With PBEsol, we obtain for Co (space group Fm-3m, #225) (under [111] uniaxial tensile stress) a minimum phonon frequency over q-points commensurate with a small supercell at a tensile strain of 7.5% (excluding acoustic modes at Γ, imaginary given as negative) of 1.94 THz and a minimum phonon frequency over q-points commensurate with a small supercell at a tensile strain of 10% (excluding acoustic modes at Γ, imaginary given as negative) of 0.59 THz.